First-principles data

EAM (force field) gives ZrW2 in P63/mmc, #194 a polycrystalline shear modulus in the Voigt-Reuss-Hill approximation of 96.40 GPa, a VRH-averaged elastic modulus E of 252.2 GPa, a C11 of 351.9 GPa, a C12 of 150.6 GPa, a C13 of 154.0 GPa and a C33 of 347.1 GPa.

PET-OMat-S (machine-learned potential) predicts that TaSi2C3 in Cmc21 has a polycrystalline shear modulus in the Voigt-Reuss-Hill approximation of 99.73 GPa, a VRH-averaged elastic modulus E of 257.4 GPa, a polycrystalline Poisson's ratio ν (Hill average) of 0.291, an isotropic aggregate VP of 7.154 km/s, a speed of sound (shear waves, polycrystal) of 3.886 km/s and a Debye temperature (elastic) of 572.7 K.

SevenNet-0 (machine-learned potential) gives CdHgZn8Se6Te4 in C2, #5 a polycrystalline shear modulus in the Voigt-Reuss-Hill approximation of 15.88 GPa, a VRH-averaged elastic modulus E of 42.88 GPa, a highest zone-center phonon frequency of the computed cell of 193.6 cm⁻¹, an E_mix (ref. CdZn4Se3Te2 and HgZn4Se3Te2, both Imm2) of 0.590 meV per atom, a polycrystalline Poisson's ratio ν (Hill average) of 0.350 and an isotropic aggregate VP of 3.518 km/s.

GGA-PBEsol predicts that MgZnGa2Al2O8 in Imm2, #44 has a polycrystalline shear modulus in the Voigt-Reuss-Hill approximation of 90.40 GPa, a VRH-averaged elastic modulus E of 234.0 GPa, a highest zone-center phonon frequency of the computed cell of 712.7 cm⁻¹, an E_mix (ref. MgGaAlO4 and ZnGaAlO4, both Imma) of -1.786 meV per atom, a polycrystalline Poisson's ratio ν (Hill average) of 0.294 and an isotropic aggregate VP of 7.957 km/s.

SevenNet-l3i5+D3(BJ) (machine-learned potential) predicts that K3NaNb4O12 in Im-3m has a polycrystalline shear modulus in the Voigt-Reuss-Hill approximation of 102.0 GPa, a VRH-averaged elastic modulus E of 257.8 GPa, a highest zone-center phonon frequency of the computed cell of 836.7 cm⁻¹, a polycrystalline Poisson's ratio ν (Hill average) of 0.264, an isotropic aggregate VP of 8.416 km/s and a speed of sound (shear waves, polycrystal) of 4.769 km/s.

rigid-ion Morse (force field) predicts that Mg4ZnNi3O8 in P-6m2, #187 has a polycrystalline shear modulus in the Voigt-Reuss-Hill approximation of 44.06 GPa, a VRH-averaged elastic modulus E of 120.1 GPa, a highest zone-center phonon frequency of the computed cell of 648.9 cm⁻¹, a polycrystalline Poisson's ratio ν (Hill average) of 0.363, an isotropic aggregate VP of 6.855 km/s and a speed of sound (shear waves, polycrystal) of 3.177 km/s.

SevenNet-0 (machine-learned potential) gives MnFe2Pt4Ni4 in Immm, #71 a polycrystalline shear modulus in the Voigt-Reuss-Hill approximation of 42.89 GPa, a VRH-averaged elastic modulus E of 119.0 GPa, a highest zone-center phonon frequency of the computed cell of 231.4 cm⁻¹, a polycrystalline Poisson's ratio ν (Hill average) of 0.388, an isotropic aggregate VP of 4.167 km/s and a speed of sound (shear waves, polycrystal) of 1.785 km/s.

GGA-PBEsol predicts that Ca3InN3 in Cmcm, #63 has a polycrystalline shear modulus in the Voigt-Reuss-Hill approximation of 45.99 GPa, a VRH-averaged elastic modulus E of 115.1 GPa, a polycrystalline Poisson's ratio ν (Hill average) of 0.252, an isotropic aggregate VP of 5.932 km/s and a speed of sound (shear waves, polycrystal) of 3.418 km/s.

SevenNet-l3i5 (machine-learned potential) gives Nb4Ga2BC in P-31m, #162 a polycrystalline shear modulus in the Voigt-Reuss-Hill approximation of 63.55 GPa, a VRH-averaged elastic modulus E of 169.6 GPa, a highest zone-center phonon frequency of the computed cell of 622.5 cm⁻¹, an E_mix (ref. Nb2GaC and Nb2GaB, both P63/mmc) of -4.119 meV per atom, a polycrystalline Poisson's ratio ν (Hill average) of 0.334 and an isotropic aggregate VP of 5.891 km/s.

GGA-PBEsol predicts that Pb6S2TeSe3 in Cm has a polycrystalline shear modulus in the Voigt-Reuss-Hill approximation of 29.74 GPa, a VRH-averaged elastic modulus E of 75.30 GPa, a highest zone-center phonon frequency of the computed cell of 193.9 cm⁻¹, an E_mix (ref. Pb3STe2 and Pb3SSe2, both P-3m1) of 5.768 meV per atom, a polycrystalline Poisson's ratio ν (Hill average) of 0.266 and an isotropic aggregate VP of 3.374 km/s.

GFN1-xTB (tight binding) predicts that Ti8C3P2N3 in P-3m1, #164 has a polycrystalline shear modulus in the Voigt-Reuss-Hill approximation of 87.60 GPa, a VRH-averaged elastic modulus E of 229.6 GPa, a C11 of 311.8 GPa, a C12 of 138.6 GPa, a C13 of 152.0 GPa and a C33 of 312.0 GPa.

PET-MAD-S 1.6+D3(BJ) (machine-learned potential) predicts that BiSb3Se4Te2 in Cm, #8 has a polycrystalline shear modulus in the Voigt-Reuss-Hill approximation of 18.76 GPa, a VRH-averaged elastic modulus E of 47.69 GPa and a polycrystalline Poisson's ratio ν (Hill average) of 0.271.